| Compound | Space group | Case | Method | Remark | Result |
|---|---|---|---|---|---|
| SnI2Cl2 | C2/c | - | r²SCAN+rVV10 | - | G-modulus 4 GPa; Young's modulus E 10 GPa |
| SrGa4Se7 | Pmn2_1, orthorhombic | - | HSE06 | - | magnetic moment per atom 0.00 μB per atom |
| SrAsF5 | Pbcm, orthorhombic | - | r2SCAN | - | bulk elastic modulus 41 GPa |
| Zr2CoCuSn2 | I-42d, tetragonal | - | r2SCAN | - | G-modulus 75 GPa; Young's modulus E 189 GPa |
| Mg2NCl | R-3m | - | r2SCAN | - | cell volume per atom 13.9 Å3/atom |
| Be4Te3Se | I-42m | - | r²SCAN+rVV10 | - | formation energy -0.56 eV atom⁻¹ |
| CaPbF6 | Fm-3m, cubic | - | HSE06 | - | theoretical VBM–CBM gap 5.99 eV |
| HfTaNb14 | Cmmm | (111) surface | r2SCAN | - | surface energy per unit area 2.19 J m⁻² |
| Si3As4 | I-42m, tetragonal | - | r2SCAN | - | ρ_calc 4.17 g/cm³; energy above the convex hull of competing phases 66 meV per atom; cohesive energy (E_coh) 3.69 eV atom⁻¹ |
| Lu2Cu2In | P4/mbm, tetragonal | - | r²SCAN+rVV10 | - | cell volume per atom 19.5 Å3/atom |
| VRe2O9 | P4/ncc | - | r²SCAN+rVV10 | - | theoretical VBM–CBM gap 1.71 eV |
| SrCaP2 | P-62m | - | r2SCAN | - | bulk elastic modulus 52 GPa |
| ZnNi4O5 | C2/m, monoclinic | - | r2SCAN | - | formation energy -1.23 eV atom⁻¹ |
| Ag2Ga2Se3S | C2, monoclinic | - | r2SCAN | - | magnetic moment per atom 0.00 μB per atom |
| CdGe2O5 | P-1, triclinic | - | r²SCAN+rVV10 | - | magnetic moment per atom 0.00 μB per atom |
| PrSn2 | Cmmm, orthorhombic | - | r²SCAN+rVV10 | 4f moments left out | magnetic moment per atom 0.00 μB per atom |
| Sr(H2PO2)2 | C2/c | - | HSE06 | - | theoretical VBM–CBM gap 7.02 eV |
| BaMgFe4O7 | Cc, monoclinic | - | r²SCAN+U | - | formation energy -2.02 eV atom⁻¹ |
| Mg3Ru2 | P4_132, cubic | (110)-oriented surface | r2SCAN | - | E_vac − E_F 3.53 eV |
| BaMo3O10 | P2_1/c, monoclinic | - | derived from G₀W₀@HSE06 | - | G₀W₀ quasiparticle gap opening relative to HSE06 0.83 eV |
| Tl2LaBr5 | Pnma, orthorhombic | - | HSE06 | - | theoretical VBM–CBM gap 3.97 eV |
| CaV2O5 | Pmmn, orthorhombic | - | r²SCAN+U | - | theoretical VBM–CBM gap 1.69 eV |
| Zr2MoIn | Fm-3m, cubic | - | r2SCAN | - | G-modulus 37 GPa; Young's modulus E 101 GPa |
| langasite-type Sr3Fe3TaSi2O14 | - | - | the RPA on the spins' coupling (on r²SCAN+U's orbitals) | - | RPA energy difference ΔE = E(AFM) − E(FM) -17 meV per magnetic atom |